Calculated properties

We ran RPBE ΔSCF on r²SCAN+rVV10 geometries on a surface Mo atom (bonded to 10 Mo, and to C and S of the adsorbate; 0.1 Å above the adsorbate-free surface's top heavy atom) beside reacted COS (split into CO (on Mo) and S (on Mo)) on clean (110) surface of molybdenum (adsorption density 0.89 nm⁻²) (remark: its lab check passed, but had no case like this; other products may be lower) and found that its Mo 3d5/2 core-level binding energy (CLBE, Fermi-level reference, aligned to one measured peak) is 227.86 eV and its Mo 3d5/2 CLS relative to the substrate component is -0.03 eV.
We ran r²SCAN+rVV10 on the reaction Hf(NEtMe)4 → Hf(NEtMe)3* + NEtMe* (Hf(NEtMe)4 = tetrakis(ethylmethylamido)hafnium) on bare copper(100) (supercell area of 1.01 nm²) (remark: crowded by its periodic images) and found that its Bader charge of the reacting Cu atom at the transition state is 0.06 e, its Bader charge of the reacting Hf atom at the transition state is 2.28 e and its Bader charge of the reacting N atom at the transition state is -1.17 e.
We ran GGA-PBEsol on an interstitial chromium atom in m-HfO₂ (ground-state configuration along the migration path) (remark: a rival form or path lies close; not checked against measurements) and found that its relaxation volume ΔV_rel of the +3 charge state, Fermi energy at the valence band edge is 6.0 Å³ and its relaxation volume in charge state +3 with the Fermi level at the conduction band minimum is 10.5 Å³.
When the first intermediate in the aqueous cleavage of the Si-O bond of SiH2(OSiH3)-OSiH3 (a cluster model of hydrogen silsesquioxane) by HF with H3O⁺ (3 further explicit waters, etchant at 1 mol/L, its parts already together, associative path; at this point: adduct) is calculated with B3LYP-D4/C-PCM, the distance between the central Si and the leaving O is 1.823 Å, the new Si–F bond length is 1.823 Å and the angle between the newly formed bond and the leaving-group bond is 177 degrees.